DFT results

Formula, System, Theory, Remark, Result
clean C54-TiSi2(001), "F atom (bonded to C, and to Ti of the surface) of intact adsorbed hexafluoroacetylacetone (enol), coverage 0.64 per nm²", PBEsol ΔSCF on r2SCAN+rVV10 geometries, "not checked against measurements; the thin slab distorts; the surface is metastable, as it has a lower form", "core-level F 1s binding-energy shift (relative to F bonded to C in gaseous Hhfac, 1.34 Å from its heavy neighbour, after adding the adsorbate-free surface's work function) -2.38 eV"
gaseous HfMe(NMe2), name: (dimethylamido)(methyl)hafnium, PBE0-D3(BJ)//ωB97X-D3(BJ), not checked against measurements; more diffuse functions might bind the anion more, first VDE of the corresponding monoanion 0.30 eV
Σ5 (001) twist grain boundary in rock-salt TaC, -, PBEsol, not checked against measurements, work of separation into two free surfaces 1.11 J m-2
bcc Mo Σ13(510)[001] symmetric tilt GB with P solute, "interstitial, 1.32 solute atoms per nm²", LAK + Landauer transport, the same calculation in r2SCAN missed its lab check on pure metals' clean boundaries; the functionals differ widely on the added resistance; may not be converged, change in specific resistance relative to the clean grain boundary 0.007 fΩ m²; Sharvin-corrected specific resistance 0.632 fΩ m²; mean reflection coefficient for electrons 42.9 %; areal Landauer conductance 0.6796 ×10¹⁵ S/m²